DFT results

1. surface reaction C$_{2}$H$_{5}$_ads → C$_{2}$H$_{4}$_ads + H_ads on single-crystal Ru(10$\bar{1}$5): RPBE//rev-vdW-DF2 (remark: not checked against measurements) ΔE$_{r}$ (each adsorbed species calculated separately) -0.48 eV
2. the reaction Mo(Cp)* + H* → Mo* + CpH* on Mo(111): rev-vdW-DF2 (remark: this method puts whole depositions too far uphill) ΔE$_{r}$ (each adsorbed species calculated separately) 1.14 eV